DFT results

According to r²SCAN+rVV10//rev-vdW-DF2, SiH2I adsorbed on Si-terminated Mo3Si(110) precovered with 5.9 I per nm² (1.35 nm² cell) (remark: the same calculation in rev-vdW-DF2 missed its lab check on clean surfaces) has a formation energy (against SiH4(g), HI(g) and H2(g)) of -0.34 eV.
According to RPBE//rev-vdW-DF2, Al(CH3)2 adsorbed on Al/Ni-terminated NiAl(110) precovered with 22.4 Ni per nm² (0.94 nm² cell) (remark: the same calculation in rev-vdW-DF2 missed its lab check on clean surfaces; an adsorbed state may be short-lived) has a formation energy (against Al(s), CH4(g) and H2(g)) of 0.16 eV and a change in adsorption energy from the clean surface (positive if weaker) of -0.66 eV.
At the rev-vdW-DF2 level, Ta((CH3)3CN)(N(CH3)2) adsorbed on Al-terminated Al3Ta(110) precovered with 17.2 Al per nm² (periodic surface cell of 1.4 square nanometres) (remark: this method missed its lab check on clean surfaces; the surface itself rearranges) shows a formation energy (against Ta(s), CH4(g), NH3(g) and H2(g)) of 3.60 eV and a change in adsorption energy from the clean surface (positive if weaker) of 0.64 eV.
According to rev-vdW-DF2, AlI$_2$ adsorbed on Al-terminated D023-ZrAl$_3$(110) (remark: this method missed its lab check; some starts fell apart, so it may be short-lived) has a formation energy (against Al(s), HI(g) and H2(g)) of -3.58 eV.
At the HISS level, an O vacancy close to the o-Hf$_{0.5}$Zr$_{0.5}$O$_2$(100)/a-Al$_2$O$_3$ heterointerface (5.1 Å into the amorphous Al2O3 from interface 1, at a site bonded to 3 Al, Fermi level at the VBM of orthorhombic Hf0.5Zr0.5O2, against O2 molecules) (remark: one site in one model; a nearby site is lower; a lower state of another sort isn't counted; a lower structure may be missing; not checked against measurements) shows a formation energy (charge +2) of -3.32 eV.
At the HSE06 level, interstitial O near the interface of SiO2 on Si0.75Ge0.25(001) strained to Si (0.1 Å into the Si0.75Ge0.25 from interface 1, bonded to 2 Si at charge 0, bonded to 2 Si at charge -2, Fermi level at the VBM of Si0.75Ge0.25, against O2 molecules) (remark: one site in one model; not checked against measurements) shows a formation energy (charge 0) of -3.90 eV.
According to r²SCAN, self-trapped holes (a peroxide at charge +2) in amorphous InGaZnO4 (cooled at 270 K/ps) (on atoms within a few Å of an O site at the top of the valence band, originally bonded to Zn at 1.94 Å, Zn at 1.99 Å, Zn at 2.00 Å, In at 2.22 Å, Fermi level at the conduction band minimum, against the perfect film) (remark: a learned potential made the glass; not checked against measurements, and a related check on crystals missed; one site in one model) has a formation energy (charge +2) of 2.35 eV.
According to optB88-vdW//rev-vdW-DF2, cyclo[CCH2CH2CHCHCH2CH2CH] adsorbed on Rh(211) precovered with 15.0 O per nm² (1.07 nm² cell) (remark: the same calculation in rev-vdW-DF2 missed its lab check on clean surfaces; the surface itself rearranges; the search may have missed a lower arrangement of the layer) has a formation energy (against CH4(g) and H2(g)) of 7.44 eV and a change in adsorption energy from the clean surface (positive if weaker) of 1.54 eV.
According to rev-vdW-DF2, CCC* on Co/Si-terminated CoSi$_2$(110) (remark: this method missed its lab check) has a formation energy (against CH4(g) and H2(g)) of 5.49 eV.
At the optB88-vdW//rev-vdW-DF2 level, N(CH3)2 adsorbed on Al-terminated γ-TiAl(110) precovered with 8.8 C per nm² (1.37 nm² cell) (remark: the same calculation in rev-vdW-DF2 missed its lab check on clean surfaces; the surface itself rearranges; the layer rearranges into a lower form than its reference; an adsorbed state may be short-lived; may include a further rebuilding of the surface; the layer is metastable) shows a formation energy (against CH4(g), NH3(g) and H2(g)) of -0.17 eV and a change in adsorption energy from the clean surface (positive if weaker) of -0.98 eV.
According to optB88-vdW//rev-vdW-DF2, Al(CH3CH(CH2)CH3)Cp adsorbed on Al/Cu-terminated η2-CuAl(001) (axes b < c < a) (remark: the same calculation in rev-vdW-DF2 missed its lab check) has a formation energy (against Al(s), CH4(g) and H2(g)) of 7.04 eV.
According to HSE06, interstitial chlorine in amorphous indium gallium zinc oxide (In:Ga:Zn = 2:1:1) (at a site where it relaxes in charge state -1 to a chloride ion with one Cl–Zn bond of 2.30 Å and two Cl–In bonds of 2.74 and 2.85 Å, Fermi level at the CBM, relative to ½Cl$_2$) (remark: a learned potential made the glass; not checked against measurements; one site in one model; includes a lasting rearrangement of the glass) has a formation energy (charge -1) of -1.31 eV.